Q: What does r2SCAN+rVV10 give for Sr2TiO4(001) [I4/mmm] covered by NdS(100) [Fm-3m], fit 2?
A: The shortest nearest-neighbor distance across the interface is 2.25 angstrom and the interfacial dipole is 0.859 eV.

Q: What does r2SCAN+rVV10 give for Cmcm ZrSi2(010) on R-3c PrAlO3(01-12), fit 3?
A: The shortest nearest-neighbor distance across the interface is 1.98 angstrom.

Q: What does r2SCAN+rVV10 give for Fm-3m LaBi(100) on I4/mmm CsAuCl3(001)?
A: The shortest nearest-neighbor distance across the interface is 2.95 angstrom and the interfacial dipole is -0.456 eV.

Q: What does r2SCAN+rVV10 give for Fm-3m Pt(111) on P4/nmm LaOF(101)?
A: The shortest nearest-neighbor distance across the interface is 2.07 angstrom and the interfacial dipole is 1.36 eV.

Q: What does r2SCAN+rVV10 give for PtS2(0001) [P-3m1] covered by TaB2(0001) [P6/mmm]?
A: The shortest nearest-neighbor distance across the interface is 2.43 angstrom and the interfacial dipole is -0.575 eV.

Q: What does r2SCAN+rVV10 give for Fm-3m Ag(100) on I-42m Cu2WS4(001)?
A: The shortest nearest-neighbor distance across the interface is 2.56 angstrom and the interfacial dipole is -0.278 eV.

Q: What does r2SCAN+rVV10 give for ZrO2(100) [Pca2_1] covered by Al(100) [Fm-3m]?
A: The shortest nearest-neighbor distance across the interface is 1.78 angstrom and the interfacial dipole is 0.364 eV.

Task: estimate the r2SCAN+rVV10 result for Li2O(111) [Fm-3m] covered by ScSe(100) [Fm-3m].
Answer: shortest nearest-neighbor distance across the interface 2.01 angstrom and interfacial dipole 2.63 eV

Q: What does r2SCAN+rVV10 give for InGaAs2(100) [P-4m2] [zincblende (110)] covered by NbP(101) [I4_1md]?
A: The shortest nearest-neighbor distance across the interface is 2.39 angstrom and the interfacial dipole is -0.173 eV.

Q: What does r2SCAN+rVV10 give for RbSmO2(10-14) [R-3m] covered by Al(111) [Fm-3m], fit 4?
A: The shortest nearest-neighbor distance across the interface is 1.80 angstrom and the interfacial dipole is 2.84 eV.

Task: estimate the r2SCAN+rVV10 result for MnTiO3(0001) [R-3] covered by PtCoO2(0001) [R-3m].
Answer: shortest nearest-neighbor distance across the interface 2.11 angstrom and interfacial dipole 2.76 eV

Task: estimate the r2SCAN+rVV10 result for OsSi(100) [P2_13] covered by MoSi2(001) [I4/mmm].
Answer: shortest nearest-neighbor distance across the interface 2.28 angstrom and interfacial dipole -0.206 eV

Task: estimate the r2SCAN+rVV10 result for MgO(100) [Fm-3m] covered by TaN(10-10) [P-62m], fit 2.
Answer: shortest nearest-neighbor distance across the interface 2.12 angstrom

Q: What does r2SCAN+rVV10 give for Ga2O3(100) [C2/m] covered by MoO2(100) [P4_2/mnm]?
A: The shortest nearest-neighbor distance across the interface is 2.46 angstrom and the interfacial dipole is -0.277 eV.

Task: estimate the r2SCAN+rVV10 result for Cmcm CaAg(001) on Fm-3m Mg2Ge(110), fit 3.
Answer: shortest nearest-neighbor distance across the interface 2.65 angstrom and interfacial dipole -0.577 eV

Q: What does r2SCAN+rVV10 give for C2/m Ta2Te3(20-1) on P-4m2 AlInAs2(100) [zincblende (110)]?
A: The shortest nearest-neighbor distance across the interface is 3.22 angstrom and the interfacial dipole is -0.0567 eV.